First-principles data

## beryllium-doped HfO$_{2}$ in the polar Pca2_1 phase, Be on 3.12% of cation sites with compensating V_O on 1.56% of O sites, +2% biaxial strain relative to the polar phase's (001) plane, lowest-energy orientation for this phase, one Hf$_{31}$BeO$_{63}$ SQS cell
DFT-LDA results
remark: not checked against measurements
energy relative to the polar orthorhombic Pca2_1 film: -3.2 meV per formula unit

## monoclinic (P21/c) HfO2 with Lu on 6.25% of the cation sites and compensating vacancies on 1.56% of the O sites, clamped to the polar phase's (111) plane at +2% biaxial strain, in its own lowest orientation, one quasi-random Hf30Lu2O63 cell
GGA-PBEsol results
remark: not checked against measurements
energy relative to the polar orthorhombic Pca2_1 film: -16.2 meV per formula unit